Simulation summary

orthorhombic LaGaO3 in Pnma by DFT-HSE06 -> calculated Eg^dir 5.50 eV [lab value: band gap 4.4 eV (orthorhombic perovskite)]
Ca2Pb in Fm-3m by DFT-HSE06 -> calculated Eg^dir 1.20 eV [lab value: Ca2Pb (PbCl2 type, Pnma): band gap 0.46 eV]
CaIrO3-type magnesium metasilicate by DFT-HSE06 -> calculated Eg^dir 7.10 eV, calculated density 4.12 g/cm3, decomposition energy ΔEd (compound minus competing phases) 251 meV/atom [lab value: MgSiO3 (enstatite, Pbca): band gap 8.8 eV (300 K, normal-incidence specular reflectance), density 3.19 g/cm³ (initial density before shock)]
sodium chromate in Cmcm, #63 by DFT-r2SCAN -> calculated Eg^dir 3.12 eV
MnNbCl6 in P312, #149 by r²SCAN+U+rVV10 -> calculated Eg^dir 0.56 eV
RbBrF6 in Fm-3m by PBE0 -> calculated Eg^dir 6.22 eV, calculated density 2.23 g/cm3, decomposition energy ΔEd (compound minus competing phases) 7 meV/atom
Na2C2 in P63/mmc by DFT-r2SCAN -> calculated Eg^dir 3.66 eV
Li2YScO4 in P2/c, #13 by DFT-HSE06 -> calculated Eg^dir 5.87 eV